Calculated properties

formula	symmetry	case	method	remark	result
Q³ α-cristobalite SiO2(101) surface (4.9 SiOH nm⁻²)	-	band of the Si-O stretch of OH bonded to Hf and Si (one mode per cell) at the reacting site after the step O-HfCl3* + O → O-HfOCl2* + Cl (earlier: HfCl4 binds at O-H and loses Cl as HCl), 1.6 nm² cell	DFT-PBEsol	such values missed their lab check in r2SCAN+rVV10; the product may have lower forms	harm. freq. 776 1/cm
clean Si(111)(2×2), adatom–rest-atom model	-	Hf atom (bonded to 4 Cl, and to Si of the surface) of intact adsorbed HfCl4, coverage 0.65 per nm²	HSE06 ΔSCF on r2SCAN+rVV10 geometries	its lab check passed, but had no case like this; the real surface's full reconstruction is left out; partly dissociated, with a bond stretched by over 18%; its calibration, in a metal, may not carry over; at best metastable, as a reacted form is lower; less sure, as electrons probably drifted into a level that the hole pulls down; less sure for a transition metal in a compound	Hf 4f7/2 binding energy (referenced to the vacuum level of the adsorbate-free surface, calibrated to one measured line) 21.71 eV
hydroxylated α-Al2O3(0001) with a bridging OH density of 15.3 nm⁻²	-	band of the bend of OH bonded to two Al (mixed with the symmetric N-C stretch of CH3 bonded to N; rock of CH3 bonded to N; the higher in wavenumber of 2 such; one mode per cell) at the reacting site after the step O-H* + SiMe2(NMe2)2 → O-SiMe2(NMe2)* + HNMe2, 1.4 nm² cell	r2SCAN+rVV10	not checked against measurements; the product may have lower forms	integrated IR absorption intensity per cell, polarised along the surface normal 5.4 km/mol
aqueous conversion of [Fe(C6H12NO4)(H2O)2]²⁺ (distorted octahedral, sextet, ligand bound by 2 alcohol OH, 1 amine N and 1 carboxyl O, protonated at coordinated alcohol O ×2) to [Fe(C6H13NO4)(OH)(H2O)4]²⁺ (octahedral, sextet, ligand bound by 1 carboxyl O, protonated at alcohol O ×2 and amine N)	-	balanced by liquid water; ligand, in any protonation state: bicinate	PBE0-D3(BJ)/SMD//B3LYP-D4 with no outer waters	not checked against measurements	standard-state Gibbs free energy change (25 °C) 8.2 kJ mol⁻¹
vapor-phase conversion of GaH2(CH3) and AlH3 into GaH3 and AlH2(CH3) by exchange of ligands	-	-	CCSD(T)//ωB97X-D3(BJ)	not checked against measurements; the saddle lies below the separated products; its basis overbinds saddles with such heavy atoms, so the barrier is probably too low	298 K activation enthalpy for the singlet channel measured from the separated-reactant asymptote -44.7 kJ mol⁻¹
monoclinic HfO2	P21/c	Sc_Hf–V_O complex, on the O site with 4 Hf neighbours at a mean 2.20 Å, net spin 1 μB at charge 0 and 0 μB at charge -1, in a metastable form at charge 0	HISS + one-dimensional multiphonon theory with HSE06 coupling	such values missed their lab check badly, and real capture can be far faster	direct nonradiative multiphonon electron capture cross section at T = 300 K, initial charge state 0 5.4e-17 cm²
β-Ga2O3(100) slab in vacuum (6 cation layers, bulk space group C2/m)	-	indexed on a 12.2 × 3.0 × 5.8 Å cell, 2×1 cell, bare, doped with 2 N for O and 1 O vacancy per 35 Å² cell, dopants in the outermost cation layer	r2SCAN+rVV10	not checked against measurements	average change in bond vectors far from the dopants 0.00 Å
amorphous SiBCN with 8% H (modelled as Si28B24N54C8H10)	-	one Xe atom, at one cell's bottleneck, in a ring of 4 Si, 4 B, 2 C and 6 N atoms, centred 1.2 Å from the nearest atom of the undisturbed glass, closest contact Xe to H 2.65 Å	transition-state theory on r2SCAN+rVV10	not checked against measurements; the glass is a bond-switching model; bonds of the glass change; uncertain by an order of magnitude or more; a real film may be far more permeable	log₁₀[P/(mol m⁻¹ s⁻¹ Pa⁻¹)] (that cell, dilute gas, 25 °C) -71.4; log₁₀[P/(mol m⁻¹ s⁻¹ Pa⁻¹)] (that cell, dilute gas, 200 °C) -50.4; log₁₀[P/(mol m⁻¹ s⁻¹ Pa⁻¹)] (that cell, dilute gas, 400 °C) -39.7
adsorbate-free wurtzite ZnO(10-10)	-	ligand transfer O* + TiF4 → O-TiF3* + F*, which hands F to a top Zn atom (originally bonded to 3 O), 1.34 nm² cell	rev-vdW-DF2//r2SCAN+rVV10	not checked against measurements; a higher saddle may lie on the way; includes a rearrangement of the surface; the ligand ends on another atom; the saddle may be that of another motion	reverse activation barrier, E_a,rev 0.83 eV
ordered Mg0.75Cd0.25Te	P-43m	point defect Bi_Te, an ordered alloy	DD-RSH-CAM	-	d_NN(Bi–Mg) at q = 0 2.83 Å; displacement of Bi from the lattice site in charge state 0 0.18 Å; d_NN(Bi–Mg) at q = -1 2.75 Å; displacement of Bi from the lattice site in charge state -1 0.12 Å
amorphous GeS2	-	reaction S-S + HBr → S-Br + H-S of one molecule with one S-S bond, at one 2.06 Å bond picked for a low product, with the attacked S bonded to 1 S and 1 Ge, and the leaving S to 1 S and 1 Ge at an angle of 114° to the bond	PBE0-D3(BJ) on r2SCAN+rVV10 geometries	not checked against measurements; a learned potential made the glass	energy of the unreacted molecule adjacent to the bond vs. the isolated molecule and guest-free glass -0.53 eV
regular Si-N bond near the interface of nitrided SiO2 on Si(110)	-	0.2 Å into the amorphous SiO2 from interface 1, total charge 0, reaction: Si-N + H2 → Si-H + H-N	DFT-HSE06	one path at one site in one model; may include a change elsewhere in the stack; not checked against measurements	initial-state energy relative to the isolated neutral site and gas-phase H2 1.11 eV; transition-state energy relative to the isolated neutral site and gas-phase H2 2.18 eV; final-state energy on the reaction path, measured from the unreacted neutral site and isolated H2 0.30 eV
AlN(10-10), with one OH on each top Al and one H on each top N	-	surface Al atom (bonded to 3 N and O, and to F of the adsorbate; 1.6 Å below the adsorbate-free surface's top heavy atom) beside intact adsorbed WF6, coverage 1.08 per nm²	HSE06 ΔSCF on r2SCAN+rVV10 geometries	its lab check passed, but had no case like this; the surface is metastable, as it has a lower form; partly dissociated, with a bond stretched by over 18%; at best metastable, as a reacted form is lower; a bond of the surface opens	Al 2p3/2 binding energy shift relative to the substrate peak 0.94 eV
a free-standing (101) film of 6 cation layers cut from anatase (I41/amd) TiO2	-	2×1 cell, bare, doped with 2 Lu for Ti and 1 O vacancy per 39 Å² cell, dopants in the second cation layer	PBEsol on r2SCAN+rVV10 geometries	not checked against measurements	solution energy (taking up bixbyite Lu2O3 and giving off rutile TiO2) 1.020 eV per Lu; Δ(E_vac,near − E_vac,far) on doping (faces near to and far from the dopants) -0.33 eV
Ni2Al3	P-3m1	In migration by the vacancy mechanism, on Al's site, paired with a vacancy of Al, rich limits set by the pure elements or spontaneous vacancies, ignoring other compounds	RPBE on r2SCAN geometries	the same calculation in r2SCAN missed its lab check; an upper bound; diffusion in real samples may be far faster	E_a for diffusion, equilibrium c_v, Ni-rich 2.41 eV; E_a for diffusion, equilibrium c_v, Al-rich 3.40 eV
HfZrO4	Pc	La on Hf's site next to a vacancy of O, polar orthorhombic phase, Hf and Zr in alternate (001) planes, charge -2, spin 1/2, on the O site with 2 Hf and 1 Zr at a mean 2.11 Å, about C1 symmetry, nucleus: Zr with 7 O at 2.04 to 2.33 Å, 6.19 Å from the atom with the most spin	DFT-HSE06	not checked against measurements	⁹¹Zr quadrupole coupling constant C_Q 35.9 MHz; quadrupolar asymmetry parameter η_Q 0.21
amorphous InGaO_x (In/Ga = 2/1)	-	In atom (with a share of the trapped electrons; neighbours O at 2.06, 2.11 and 2.13 Å; nearest metal Ga at 2.64 Å; 5.34 Å from the defect) at interstitial H (charge -1; as a hydroxyl; nearest metals In at 2.5 Å, In at 2.7 Å, In at 2.7 Å, In at 2.7 Å and In at 2.8 Å)	DFT-r2SCAN	such values missed their lab check, which had only other elements; a learned potential made the glass; metals trap two of the electrons, and in HSE06 such forms are almost never as stable as charge +1; includes a lasting rearrangement of the glass	¹¹⁵In nuclear quadrupole coupling constant (C_Q) 352 MHz; η_Q 0.06
SiO2/Si3N4	-	Si atom (bonded to 1 O at 1.63 Å and 3 N at 1.72 to 1.80 Å; bonded to the added O; 3.1 Å into the amorphous Si3N4 from the interface) at interstitial O (charge +1; spin moment 1 μB; 2.9 Å into the amorphous Si3N4 from the interface) in a stack	r2SCAN ΔSCF on HSE06 geometries	atoms' shifts narrowly missed their lab check; one small model of the interface; the mean of any spin-split line; atoms move off their sites; the frozen core made Si's shifts 12% too large in test molecules	ΔBE(Si 2p) vs. the interior mean of defect-free amorphous Si3N4 1.17 eV
elementary step AlI2(ads) + CuCl(ads) → AlClI2(ads) + Cu(ads) on η2-CuAl(001) (Al/Cu termination, axes b < c < a)	-	-	harmonic transition-state theory on rev-vdW-DF2	this method missed its lab check on barriers	200 °C forward rate constant per site at unit coverages, log10(k/s⁻¹) 8.6; 300 °C forward rate constant per site at unit coverages, log10(k/s⁻¹) 9.3; 400 °C forward rate constant per site at unit coverages, log10(k/s⁻¹) 9.8; log10 of the reverse rate constant in s⁻¹ at 300 °C, per site at unit coverages 10.7
carbon-depositing step CH3C* → CH3* + C* on the (100) face of rhodium	-	-	harmonic transition-state theory on RPBE//rev-vdW-DF2	-	base-10 logarithm of the forward reaction rate constant in s⁻¹ at 200 °C 0.5; base-10 logarithm of the forward reaction rate constant in s⁻¹ at 300 °C 2.7; base-10 logarithm of the forward reaction rate constant in s⁻¹ at 400 °C 4.2; log10 of the reverse rate constant in s⁻¹ at 300 °C, per site at unit coverages 4.9
Zn2SnO4 (P4122) with W at 1.5×10²¹ cm⁻³ on 6.25% of Zn sites	-	periodic array of neutral dopants, site beside 6 O, at the undoped r2SCAN lattice, site symmetry 2, no spin-orbit coupling	TASK on r2SCAN geometries	not checked against measurements	shift of the lowest majority-spin component of the split CBM relative to the undoped CBM -0.484 eV; spectral weight carried by the lowest component of the split majority-spin conduction band edge 14 %; energy change from undoped to doped crystal for the second-lowest majority-spin sublevel of the conduction band minimum -0.075 eV; spectral weight of the second-lowest level into which the conduction band edge splits, majority spin 84 %
amorphous mixed oxide of indium, gallium and zinc in the atomic proportions 2:3:1	-	O atom (bonded to 1 In, 2 Ga and 1 Zn at 1.90 to 2.47 Å), defect-free, quenched sample 8	r2SCAN with semicore states	such values missed their lab check; a learned potential made the glass	electric quadrupole coupling constant C_Q of the O-17 nucleus 6.06 MHz
otherwise clean GaAs(111)B-2×2	-	reaction C2H5* → H* + C2H4(g) (β-hydride elimination; the group's β H atom goes to a surface As atom that is bonded to its site) at two atoms of one trimer (As-C2H5 and bare As), 1.66 nm² cell	HSE06-D3(BJ)//r2SCAN+rVV10	not checked against measurements; a higher saddle may lie on the way; other bonds change too; the forward barrier counts from a state in which a bond has already changed; the saddle covers only part of the step; the surface rearranged as it relaxed	forward barrier from the beginning of the reaction path 1.85 eV; energy barrier of the reverse surface reaction, from adsorbed products 0.67 eV
zinc-blende Si0.5Ge0.5	F-43m	point defect Zn_Si, an ordered alloy, charge -1, spin 1/2, about Cs symmetry, nucleus: Si with 4 Ge at 2.40 Å, 6.02 Å from the atom with the most spin, mean of 2 alike	DFT-HSE06	probably depends on the cell's size; the isotropic part lacks core polarization	²⁹Si HFC A_xx (principal value of smallest magnitude) -1.69 MHz; middle principal silicon-29 HFC value by magnitude -2.05 MHz; ²⁹Si principal hyperfine coupling constant of largest magnitude -7.49 MHz
orthorhombic Hf0.5Zr0.5O2(100) on amorphous SiO2	-	Zr atom (bonded to 6 O at 2.06 to 2.21 Å and 1 F at 2.07 Å; bonded to the added F; 1.6 Å into the orthorhombic Hf0.5Zr0.5O2 from the interface) at an O vacancy with added F (charge +1; 0.7 Å into the orthorhombic Hf0.5Zr0.5O2 from the interface) in a stack	r2SCAN ΔSCF on HSE06 geometries	atoms' shifts narrowly missed their lab check; one small model of the interface; the alloy is an ordered stand-in	chemical shift of the Zr 3d line relative to its mean in defect-free orthorhombic Hf0.5Zr0.5O2 0.46 eV
Ni	Fm-3m	free-standing 1.2 nm thick (111) film, 6 atomic layers	DFT-PBEsol	not checked against measurements	formation energy per atom relative to the parent bulk crystal at 0 K 0.248 eV per atom; excess energy normalized by the nominal surface area at 0 K 2.30 J/m^2
amorphous InGaO_x (In/Ga = 1/2)	-	O atom (of a hydroxyl; neighbours Ga at 1.85 Å (which has 4 O), In at 2.15 Å (6 O); H at 0.974 Å; 0.97 Å from the defect) at interstitial H (charge +1; as a hydroxyl; nearest metals Ga at 2.4 Å, In at 2.6 Å, In at 2.7 Å, In at 3.0 Å and Ga at 3.1 Å)	r2SCAN with a full core hole	such values missed their lab check; a learned potential made the glass	defect-induced shift of the same atom's O K-edge onset 2.15 eV; O K-edge absorption centroid shift relative to the same atom without the defect 1.15 eV
atomic H adsorbed on Ni/Si-terminated NiSi(111) precovered with 1.3 (EtCp) per nm²	-	1.54 nm² cell	optB88-vdW//rev-vdW-DF2	the same calculation in rev-vdW-DF2 missed its lab check on clean surfaces	ΔE_form, H2(g) reference -0.64 eV
amorphous In-Zn oxide (In:Zn = 1:2)	-	O atom (bonded to 4 Zn; 3.29 Å from the defect) at an O vacancy holding one H (charge -1; as H on metal; the missing O was bonded to 2 In and 2 Zn; nearest metals Zn at 1.9 Å, In at 2.1 Å, In at 2.3 Å, Zn at 2.7 Å and Zn at 3.2 Å)	LAK on r2SCAN geometries	such values missed their lab check; a learned potential made the glass; it may ionize in a larger cell; metals trap two of the electrons, and in HSE06 such forms are almost never as stable as charge +1	electric quadrupole coupling constant C_Q of the O-17 nucleus 1.77 MHz
reaction Al(CH3)2Cl* → Al(CH3)Cl* + CH3* on the Al termination of θ-CuAl2(001) precovered by hfac at 2.2 per nm²	-	1.83 nm² cell, hfac: hexafluoroacetylacetonate	rev-vdW-DF2	the layer has a lower arrangement that the search missed; counts from the reactant's rearranged layer; the top may be too high, as its layer is in a higher form than the reactant's; the search may have missed a lower arrangement of the layer	Al-C bond length in the transition state (breaking bond) 3.15 Å; magnitude of the imaginary frequency at the transition state in the rigid-slab approximation 53 1/cm; Bader charge on the adsorbate in the transition state (net) -0.92 e; ZPVE correction to the forward barrier height -0.02 eV
the reaction Zr(CH3O)* → Zr* + CH3O* on Al-terminated D023-ZrAl3(110)	-	-	optB88-vdW//rev-vdW-DF2	this method puts whole depositions too far uphill	energy of reaction with all species adsorbed separately 0.46 eV
amorphous In-Ga-Zn oxide (In:Ga:Zn = 1:2:1)	-	O atom (bonded to 3 In and 1 Zn; 2.81 Å from the defect) at an O vacancy holding two H (charge 0; as two H on metals; the missing O was bonded to 2 Ga and 1 Zn; nearest metals Zn at 1.7 Å, Ga at 1.9 Å, Ga at 2.1 Å, Ga at 3.1 Å and Zn at 3.3 Å)	LAK on r2SCAN geometries	such values missed their lab check; a learned potential made the glass	electric quadrupole coupling constant C_Q of the O-17 nucleus 2.21 MHz